Relaxed structures from a DFT study of these cases, among others:
- the reaction N(surface) + 3 HCl(g) → 3 Cl(surface) + NH3(g) on initially bare NbN(100), after replacing 1.3 N per nm² by 3 Cl each
- the reaction N(surface) + 3/2 Cl2(g) → 3 Cl(surface) + 1/2 N2(g) on initially bare NbN(100), after replacing 1.3 N per nm² by 3 Cl each
- the removal of one surface atom as NbCl(g) on initially bare NbN(100), after replacing 1.3 N per nm² by 3 Cl each
- the removal of one surface atom as Nb(g) on bare NbN(100)
- the reaction N(surface) + 3 HCl(g) → 3 Cl(surface) + NH3(g) on initially bare NbN(100), after replacing 2.6 N per nm² by 3 Cl each
- the reaction N(surface) + 3/2 Cl2(g) → 3 Cl(surface) + 1/2 N2(g) on initially bare NbN(100), after replacing 2.6 N per nm² by 3 Cl each
- the removal of one surface atom as NbCl(g) on initially bare NbN(100), after replacing 2.6 N per nm² by 3 Cl each
- the removal of one surface atom as NbCl5(g) on initially bare NbN(100), after replacing 2.6 N per nm² by 3 Cl each

They can include metastable forms and reference structures, such as a clean host or a free molecule. Learned potentials proposed many of the starting structures, and made any amorphous part.

The surface at one coverage (Cl3N31Nb32), relaxed in r2SCAN+rVV10 with the first 32 atoms held:
66
Lattice="8.8053 0 0 0 8.8053 0 0 0 26" pbc="T T F"
N 0 0 2
Nb 2.201 0 2
N 4.403 0 2
Nb 6.604 0 2
Nb 0 2.201 2
N 2.201 2.201 2
Nb 4.403 2.201 2
N 6.604 2.201 2
N 0 4.403 2
Nb 2.201 4.403 2
N 4.403 4.403 2
Nb 6.604 4.403 2
Nb 0 6.604 2
N 2.201 6.604 2
Nb 4.403 6.604 2
N 6.604 6.604 2
Nb 0 0 4.201
N 2.201 0 4.201
Nb 4.403 0 4.201
N 6.604 0 4.201
N 0 2.201 4.201
Nb 2.201 2.201 4.201
N 4.403 2.201 4.201
Nb 6.604 2.201 4.201
Nb 0 4.403 4.201
N 2.201 4.403 4.201
Nb 4.403 4.403 4.201
N 6.604 4.403 4.201
N 0 6.604 4.201
Nb 2.201 6.604 4.201
N 4.403 6.604 4.201
Nb 6.604 6.604 4.201
N 4.331 0.088 6.436
N 8.744 0.103 6.44
N 2.352 2.056 6.395
N 6.751 2.102 6.398
Nb 0.158 2.319 6.429
N 4.288 4.485 6.372
N 8.693 4.493 6.436
N 2.302 6.453 6.368
N 6.708 6.502 6.435
Nb 4.502 6.691 6.428
Nb 2.113 8.659 6.441
Nb 4.539 2.288 6.483
Nb 2.072 4.253 6.477
Nb 6.508 4.307 6.452
Nb 0.108 6.693 6.501
Nb 6.546 8.699 6.518
Nb 4.382 4.279 8.403
Nb 2.102 6.626 8.405
Nb 4.468 0.045 8.52
Nb 2.178 2.236 8.454
Nb 6.565 2.224 8.464
Nb 6.593 6.631 8.524
N 2.201 0.006 8.615
N 0.003 2.212 8.557
N 6.632 0.045 8.734
N 2.259 4.445 8.714
N 6.579 4.391 8.651
Nb 0.074 4.466 8.664
Nb 8.768 8.716 8.673
N 4.388 2.133 8.813
N 8.729 6.594 8.762
Cl 4.791 7.034 10.368
Cl 0.1 0.101 11.04
Cl 0.006 4.294 11.038

The surface at one coverage (Cl6N30Nb32), relaxed in r2SCAN+rVV10 with the first 32 atoms held:
68
Lattice="8.8053 0 0 0 8.8053 0 0 0 26" pbc="T T F"
N 0 0 2
Nb 2.201 0 2
N 4.403 0 2
Nb 6.604 0 2
Nb 0 2.201 2
N 2.201 2.201 2
Nb 4.403 2.201 2
N 6.604 2.201 2
N 0 4.403 2
Nb 2.201 4.403 2
N 4.403 4.403 2
Nb 6.604 4.403 2
Nb 0 6.604 2
N 2.201 6.604 2
Nb 4.403 6.604 2
N 6.604 6.604 2
Nb 0 0 4.201
N 2.201 0 4.201
Nb 4.403 0 4.201
N 6.604 0 4.201
N 0 2.201 4.201
Nb 2.201 2.201 4.201
N 4.403 2.201 4.201
Nb 6.604 2.201 4.201
Nb 0 4.403 4.201
N 2.201 4.403 4.201
Nb 4.403 4.403 4.201
N 6.604 4.403 4.201
N 0 6.604 4.201
Nb 2.201 6.604 4.201
N 4.403 6.604 4.201
Nb 6.604 6.604 4.201
N 2.171 2.3 6.404
N 6.574 2.3 6.404
N 0.139 4.311 6.375
N 4.542 4.31 6.375
Nb 2.343 4.539 6.412
Nb 6.746 4.539 6.412
Nb 4.242 6.514 6.402
Nb 8.645 6.515 6.402
N 2.044 6.697 6.447
N 6.446 6.696 6.447
N 0.024 8.727 6.427
N 4.427 8.726 6.427
Nb 2.231 0.082 6.537
Nb 6.633 0.082 6.538
Nb 4.371 2.11 6.54
Nb 8.774 2.11 6.54
Nb 2.275 2.167 8.493
Nb 6.677 2.168 8.493
N 2.107 4.408 8.513
N 6.509 4.408 8.513
Nb 4.343 4.485 8.45
Nb 8.745 4.485 8.45
N 4.402 6.588 8.602
N 8.804 6.588 8.602
N 2.227 0.028 8.731
N 6.63 0.029 8.733
Nb 2.204 6.635 8.694
Nb 6.607 6.636 8.694
Nb 0.014 8.688 8.672
Nb 4.418 8.688 8.672
Cl 3.857 3.081 10.416
Cl 8.259 3.081 10.416
Cl 0.079 0.082 10.987
Cl 4.48 0.083 10.987
Cl 2.194 6.319 10.994
Cl 6.598 6.32 10.994

The surface at one coverage (Cl12N28Nb32), relaxed in r2SCAN+rVV10 with the first 32 atoms held:
72
Lattice="8.8053 0 0 0 8.8053 0 0 0 26" pbc="T T F"
N 0 0 2
Nb 2.201 0 2
N 4.403 0 2
Nb 6.604 0 2
Nb 0 2.201 2
N 2.201 2.201 2
Nb 4.403 2.201 2
N 6.604 2.201 2
N 0 4.403 2
Nb 2.201 4.403 2
N 4.403 4.403 2
Nb 6.604 4.403 2
Nb 0 6.604 2
N 2.201 6.604 2
Nb 4.403 6.604 2
N 6.604 6.604 2
Nb 0 0 4.201
N 2.201 0 4.201
Nb 4.403 0 4.201
N 6.604 0 4.201
N 0 2.201 4.201
Nb 2.201 2.201 4.201
N 4.403 2.201 4.201
Nb 6.604 2.201 4.201
Nb 0 4.403 4.201
N 2.201 4.403 4.201
Nb 4.403 4.403 4.201
N 6.604 4.403 4.201
N 0 6.604 4.201
Nb 2.201 6.604 4.201
N 4.403 6.604 4.201
Nb 6.604 6.604 4.201
Nb 6.642 4.567 6.332
N 0.025 0.059 6.385
N 4.468 0.137 6.381
N 2.17 2.06 6.353
N 6.593 2.231 6.431
N 0.017 4.426 6.431
N 4.427 4.465 6.386
N 2.156 6.489 6.422
Nb 0.006 6.572 6.415
N 6.566 6.649 6.419
Nb 4.301 6.68 6.434
Nb 2.289 8.621 6.446
Nb 2.217 4.306 6.47
Nb 0.032 2.336 6.594
Nb 4.319 2.356 6.592
Nb 6.626 8.717 6.618
N 2.204 0.003 8.5
Nb 4.482 0.036 8.509
Nb 8.719 0.05 8.518
Nb 2.202 2.173 8.49
Nb 6.625 2.082 8.566
N 4.359 2.202 8.741
N 0.057 2.216 8.756
Cl 6.597 4.539 8.759
N 6.598 8.624 8.767
Cl 2.202 4.512 8.899
Cl 0.073 6.485 8.909
Cl 4.313 6.485 8.914
Nb 2.202 8.666 10.49
Nb 6.605 0.068 10.755
Nb 0.253 1.889 10.823
Nb 4.164 1.88 10.817
Cl 6.611 2.61 11.082
Cl 6.597 6.632 11.313
Cl 3.999 4.119 11.54
Cl 0.416 4.126 11.554
Cl 2.208 6.881 11.929
Cl 2.208 1.533 12.328
Cl 4.974 0.43 12.667
Cl 8.245 0.424 12.661

The surface at one coverage (Cl12N28Nb32), relaxed in r2SCAN+rVV10 with the first 32 atoms held:
72
Lattice="8.8053 0 0 0 8.8053 0 0 0 26" pbc="T T F"
N 0 0 2
Nb 2.201 0 2
N 4.403 0 2
Nb 6.604 0 2
Nb 0 2.201 2
N 2.201 2.201 2
Nb 4.403 2.201 2
N 6.604 2.201 2
N 0 4.403 2
Nb 2.201 4.403 2
N 4.403 4.403 2
Nb 6.604 4.403 2
Nb 0 6.604 2
N 2.201 6.604 2
Nb 4.403 6.604 2
N 6.604 6.604 2
Nb 0 0 4.201
N 2.201 0 4.201
Nb 4.403 0 4.201
N 6.604 0 4.201
N 0 2.201 4.201
Nb 2.201 2.201 4.201
N 4.403 2.201 4.201
Nb 6.604 2.201 4.201
Nb 0 4.403 4.201
N 2.201 4.403 4.201
Nb 4.403 4.403 4.201
N 6.604 4.403 4.201
N 0 6.604 4.201
Nb 2.201 6.604 4.201
N 4.403 6.604 4.201
Nb 6.604 6.604 4.201
Nb 6.665 4.568 6.332
N 0.029 0.04 6.386
N 4.482 0.145 6.379
N 2.149 2.066 6.352
N 6.586 2.229 6.426
N 0.04 4.41 6.439
N 4.44 4.473 6.381
N 2.136 6.501 6.41
Nb 8.769 6.537 6.402
Nb 4.295 6.69 6.436
N 6.543 6.652 6.423
Nb 2.312 8.622 6.448
Nb 2.244 4.314 6.466
Nb 0.011 2.333 6.592
Nb 4.307 2.36 6.587
Nb 6.633 8.718 6.618
N 2.204 0.004 8.5
Nb 4.48 0.036 8.507
Nb 8.719 0.058 8.521
Nb 2.205 2.174 8.486
Nb 6.636 2.085 8.559
N 4.363 2.2 8.737
N 0.063 2.223 8.757
Cl 6.597 4.54 8.759
N 6.596 8.629 8.765
Cl 2.206 4.515 8.896
Cl 0.067 6.488 8.901
Cl 4.314 6.487 8.914
Nb 2.204 8.67 10.491
Nb 6.607 0.067 10.754
Nb 0.259 1.894 10.822
Nb 4.167 1.881 10.816
Cl 6.615 2.609 11.076
Cl 6.598 6.635 11.315
Cl 4.005 4.121 11.536
Cl 0.419 4.13 11.554
Cl 2.211 6.884 11.93
Cl 2.212 1.539 12.329
Cl 4.978 0.435 12.667
Cl 8.249 0.427 12.659
